First-principles data

With r2SCAN+rVV10, we obtain for the etch step (*O)2SiF2 + HF(g) + H2O(g) → (*O)SiF3 + *OH + H2O(g) (HF breaking the Si-O back bond, with H2O as the proton's relay; once the site has reacted with 1 HF) on a-SiO2 with a free-OH surface coverage of 1.4 groups/nm² (at the Si that starts bonded to F at 1.58, F at 1.58, O at 1.59 and O at 1.60 Å, whose 1.60 Å bond breaks, 1.45 nm² cell) (remark: one patch of a glass that a learned potential made; one site of one small amorphous model; the surface is metastable, as it has a lower form) a r(Si–F) (newly formed bond, product) of 1.57 Å and a r(O–H) (newly formed bond, product) of 0.96 Å.
With r2SCAN, we obtain for an O atom (bonded to 3 In and 1 Ga; 3.40 Å from the defect) at interstitial H (charge +1; as a hydroxyl; nearest metals In at 2.7 Å, In at 2.7 Å, In at 2.8 Å, Ga at 3.1 Å and In at 3.5 Å) in amorphous InGaO_x (In/Ga = 3/1) (remark: such values missed their lab check; a learned potential made the glass) a ¹⁷O quadrupole coupling constant (C_Q) of 2.68 MHz and an asymmetry parameter of the nuclear quadrupole interaction of 0.64.
With r2SCAN on HSE06 geometries, we obtain for the Fe_Zr defect in monoclinic ZrO2 (P2_1/c, No. 14) (charge -2, spin 2, about C1 symmetry, nucleus: O with 3 Zr at 2.10 to 2.18 Å, 2.47 Å from the atom with the most spin) (remark: in a test radical the isotropic part was over 25% off the all-electron value) a ¹⁷O hyperfine coupling (A_xx + A_yy + A_zz)/3 of -5.57 MHz and a ¹⁷O dipolar hyperfine coupling T (A∥ = a_iso + 2T) of -1.46 MHz.
Calculations on the AlH(CH3)2* → AlH(CH3)* + CH3* step on a mixed Al/Sc-terminated Al3Sc(111) slab carrying 4.3 co-adsorbed N(CH3)2 per nm² (1.16 nm² cell) with r2SCAN+rVV10//rev-vdW-DF2 (remark: this method puts whole depositions too far uphill; the layer rearranges into a higher form than its reference, and a lower one may exist) yield a reaction energy E_rxn, non-interacting separate adsorbates of 0.02 eV.
Calculations on P_C-V_C in 4H-SiC (on the hexagonal site of C and the quasi-cubic site of C, net spin 1 μB at charge +2 and 0 μB at charge +1, in a metastable form at charge +2) with HSE06 (remark: such energies were too low in their lab check) yield a vertical emission energy for radiative capture of an electron by the defect in charge state +2 of 1.58 eV, a vertical absorption energy for exciting an electron from the defect at charge +1 to the conduction band of 2.78 eV, a vertical PL energy, valence band hole captured by the defect at q = +1 of 0.36 eV and a vertical absorption energy for exciting a valence band electron to the defect at charge +2 of 1.56 eV.
With HSE06, we obtain for Lu_Hf-W_Hf in monoclinic HfO2 (P2_1/c, No. 14) (charge 0, spin 1/2, about C1 symmetry, nucleus: W with 7 O at 1.92 to 2.22 Å, part of the defect and with the most spin) an atomic spin population (Voronoi partitioning) of 0.760 electrons, a site-projected net spin of s character (PAW sphere) of 0.041 electrons, an integrated p spin density inside the atomic PAW sphere of 0.003 electrons, an integrated d spin density inside the atomic PAW sphere of 0.738 electrons and a f-electron spin density integrated over the atomic PAW sphere of 0.001 electrons.
Calculations on In on Zn's site in zinc-blende ZnSe (F-43m) (charge +1, no free-carrier scattering, 1e20 defects/cm³) with PBEsol (partly with r2SCAN force constants) + T-matrix and Boltzmann transport (remark: the same calculation in r2SCAN missed its lab check on dopants that give free carriers; the defect's scattering is probably a little low) yield an average inverse phonon lifetime due to defects at 0.5 THz of 0.023 ns⁻¹, an average inverse phonon lifetime due to defects at 1 THz of 0.69 ns⁻¹, an average inverse phonon lifetime due to defects at 1.5 THz of 14 ns⁻¹, an average inverse phonon lifetime due to defects at 2 THz of 33 ns⁻¹ and an average inverse phonon lifetime due to defects at 3 THz of 7.0 ns⁻¹.
Calculations on B_Si-Mg_Si in beta-Si3N4 (charge 0, spin 1/2, about C1 symmetry, nucleus: Si with 4 N at 1.70 to 1.85 Å, 1.85 Å from the atom with the most spin) with HSE06 yield an atomic spin population (Voronoi partitioning) of -0.003 electrons, a site-projected net spin of s character (PAW sphere) of -0.003 electrons, an integrated p spin density inside the atomic PAW sphere of -0.007 electrons and an integrated d spin density inside the atomic PAW sphere of 0.002 electrons.
Calculations on a C atom (in C2H6N; bonded to 3 H and N, and to Ta of the surface; one of 2 alike) of reacted SiMe2(NMe2)2 (split into C4H12NSi (on Ta) and C2H6N (on Ta)) on bare θ-TaN(0001), ending in Ta (coverage 1.12 per nm²) with r2SCAN ΔSCF on r2SCAN+rVV10 geometries (remark: not checked against measurements; the surface is metastable, as it has a lower form; other products may be lower) yield a vacuum-referenced C 1s binding-energy shift (work function of the adsorbate-free surface added) vs. gas-phase SiMe2(NMe2)2 (C bonded to 3 H and N) of -0.16 eV, an initial-state part of the C 1s shift (relative to C bonded to 3 H and N in gaseous SiMe2(NMe2)2, after adding the adsorbate-free surface's work function) of 2.80 eV and a final-state (screening) part of the C 1s shift (relative to C bonded to 3 H and N in gaseous SiMe2(NMe2)2, after adding the adsorbate-free surface's work function) of -2.96 eV.
With ωB97M-V/C-PCM//B3LYP-D4, we obtain for the aqueous oxidation of the Si-Si bond of SiF3-SiH2CH3 (a cluster model of carbon-doped silicon) by HO2⁻ (3 further explicit waters, etchant at 1 mol/L, an alternative to the lowest path found, multistep oxidation) (remark: this method missed its lab check; rough, as a constrained structure stands in for a saddle) a ΔG‡ at 25 °C (maximum rise in G from the reactants or any prior minimum) of 71.7 kJ/mol.
With r2SCAN molecular dynamics, we obtain for the sulfur recoil atom in S2 W1 (2H polytype, bonded to 3 W, 150-atom cell at 0 K, at r2SCAN+rVV10's lattice, kicked about 3° off [000-1], 128° from pointing at a bonded neighbour, on a line that passes 0.2 Å from the W atom 4.7 Å ahead) (remark: not checked against measurements; not every stronger kick left damage; from the kinematics of one head-on collision with a free atom) a lowest H ion impact energy that can deliver the threshold recoil for any residual damage of 73.5 eV, a lowest He ion impact energy that can deliver the threshold recoil for any residual damage of 22.0 eV, a lowest B ion impact energy that can deliver the threshold recoil for any residual damage of 11.5 eV, a lowest F ion impact energy that can deliver the threshold recoil for any residual damage of 9.30 eV, a lowest Ar ion impact energy that can deliver the threshold recoil for any residual damage of 8.80 eV and a lowest As ion impact energy that can deliver the threshold recoil for any residual damage of 10.4 eV.
With r2SCAN on r2SCAN+rVV10 geometries, we obtain for 2H-MoS2:I (P63/mmc, [I] = 7.7×10²⁰ cm⁻³, 2.08% of S sites) (bulk layered crystal, periodic array of neutral dopants, at the undoped r2SCAN+rVV10 lattice, no spin-orbit coupling) (remark: not checked against measurements; its carriers are neither clearly free nor bound) an I character of the CBM of 2.4 % and a minority-spin CBM minus majority-spin CBM of 0.029 eV.
With optB88-vdW//rev-vdW-DF2, we obtain for the reaction AlH3(N(CH3)3)* → AlH3* + N(CH3)3* on Al/Co-terminated CoAl(110) precovered with 6.6 Cl per nm² (0.91 nm² cell) (remark: the same calculation in rev-vdW-DF2 missed its lab check on clean surfaces' barriers; the clean surface was searched harder than the layer; no saddle was found on the path) a highest energy along the proposed pathway minus the clean-surface value, both relative to the gas phase of 0.81 eV.
Calculations on the aqueous protolytic equilibrium [Au(HSO4)(H2O)3]²⁺ ⇄ [Au(HSO4)(OH)(H2O)2]⁺ + H⁺ (ligand, in any protonation state: sulfate) with r2SCAN-D4/SMD//B3LYP-D4 with no outer waters and a literature proton hydration energy (remark: the same calculation in ωB97M-V/SMD missed its lab check; the method's mean absolute error on like measurements is 4.0 log units) yield a pKa value at 25 °C of -17.5.
With HSE06-D3(BJ)//r2SCAN+rVV10, we obtain for the reaction AlBr2* + F* + HBr(g) → AlBr3* + HF(g) at a top Al atom (originally bonded to 6 F) on α-AlF3(01-12), six-coordinated site (1.92 nm² cell) (remark: not checked against measurements; a state may be metastable) a reaction energy for uptake of the ligand of 1.53 eV.
With HSE06 on r2SCAN geometries, we obtain for an O atom (bonded to 1 In and 3 Zn; 2.94 Å from the defect) at an O vacancy holding one H (charge +1; as H on metal; the missing O was bonded to 4 Zn; nearest metals Zn at 1.9 Å, Zn at 2.0 Å, Zn at 2.1 Å, Zn at 3.1 Å and Zn at 3.1 Å) in amorphous InZnO_x (In/Zn = 1/5) (remark: such values missed their lab check; a learned potential made the glass) a ¹⁷O quadrupole coupling constant (C_Q) of -1.43 MHz.